First-principles data

Ca2SiB2O7 [P-421m], O vacancy, site 8f at 0.08 0.18 0.81; HSE06 (remark: further charges may be stable); transition level ε(0/+2) measured from the VBM: 3.65 eV; transition level ε(0/+2) measured down from the CBM: 4.08 eV; transition level ε(−1/0) measured from the VBM: 6.27 eV; transition level ε(−1/0) measured down from the CBM: 1.45 eV; transition level ε(−2/−1) measured from the VBM: 6.49 eV; transition level ε(−2/−1) measured down from the CBM: 1.23 eV
ordered Mg0.5Zn0.5O [P3m1, No. 156], F substituting for O (F_O), on the 1a site, fractional coordinates 0, 0, 0.61; HSE06; transition level ε(0/+1) measured from the VBM: 3.46 eV; transition level ε(0/+1) measured down from the CBM: 0.08 eV
Cs2O2 [Immm], N on O's site; r²SCAN+rVV10 with HSE06 band edges; transition level ε(0/+1) measured from the VBM: 0.72 eV; transition level ε(0/+1) measured down from the CBM: 2.50 eV; transition level ε(−1/0) measured from the VBM: 2.77 eV; transition level ε(−1/0) measured down from the CBM: 0.46 eV
ordered CdSe0.75S0.25 [Pmn21, No. 31], S-on-Cd antisite (S_Cd), on the 2a site, fractional coordinates 0, 0.83, 0.48; r²SCAN+rVV10 with HSE06 band edges (remark: further charges may be stable); transition level ε(+1/+2) measured from the VBM: 0.11 eV; transition level ε(+1/+2) measured down from the CBM: 1.62 eV; transition level ε(0/+1) measured from the VBM: 0.49 eV; transition level ε(0/+1) measured down from the CBM: 1.23 eV; transition level ε(−2/0) measured from the VBM: 1.42 eV; transition level ε(−2/0) measured down from the CBM: 0.30 eV
Y3Cu3Sb4 [I-43d, No. 220], vacant Y site (Va_Y); r²SCAN with HSE06 band edges; transition level ε(−1/0) measured from the VBM: 0.01 eV; transition level ε(−1/0) measured down from the CBM: 0.61 eV; transition level ε(−3/−1) measured from the VBM: 0.24 eV; transition level ε(−3/−1) measured down from the CBM: 0.39 eV
BiMgVO5 [P21/c, No. 14], vacant O site (Va_O), 4e site (0.24, 0.03, 0.98); DD-RSH-CAM (remark: further charges may be stable); transition level ε(0/+2) measured from the VBM: 3.34 eV; transition level ε(0/+2) measured down from the CBM: 2.30 eV
CdSnF6 [R-3, No. 148], Cd-on-Sn antisite (Cd_Sn); r²SCAN with HSE06 band edges (remark: further charges may be stable); transition level ε(−2/−1) measured from the VBM: 4.21 eV; transition level ε(−2/−1) measured down from the CBM: 2.04 eV
Ba2LaTaO6 [C2/m, No. 12], La-on-Ta antisite (La_Ta); r²SCAN with HSE06 band edges (remark: further charges may be stable); transition level ε(−2/−1) measured from the VBM: 1.35 eV; transition level ε(−2/−1) measured down from the CBM: 3.75 eV